Calculated properties

| formula | space group | method | magnetization M [Bohr magnetons per atom] |
|---|---|---|---|
| CsCl-type CdLa | No. 221 | GGA-PBEsol | 0.00 |
| AlInSiS4 | No. 23 | r²SCAN+rVV10 | 0.00 |
| SnCaP2Se6 | No. 4 | r²SCAN | 0.00 |
| ScAlO3 | C2/m | r²SCAN | 0.00 |
| PbCdI4 | C2/m | r²SCAN+rVV10 | 0.00 |
| InTe | No. 166 | r²SCAN | 0.00 |
| SrCu2 | I41/amd | r²SCAN | 0.00 |
| Th2AsS | No. 194 | r²SCAN | 0.00 |